Crystal	Symmetry	Theory	Remark	Result
CaMg7Se8	F-43m	DFT-PBEsol	-	energy of mixing from MgSe and CaSe in the F-43m structure 17.93 meV/atom; Poisson's ratio (Hill average) 0.381; longitudinal speed of sound in a polycrystal 4.367 km/s; transverse speed of sound in a polycrystal 1.918 km/s; elastic Debye temperature 214.5 K
CaMgSe2	P-4m2	MS2	doubtful: it includes the strain energy of another functional's geometry	energy of mixing from MgSe and CaSe in the F-43m structure 35.69 meV/atom